First-principles data

According to DFT-PBE, a thin film exposing the (110) face of AgPb (t ≈ 13 Å, outermost Ag atoms replaced with Hg) has a density of states N(E) averaged over approximately E_F ± 0.2 eV of 0.499 states/eV per atom.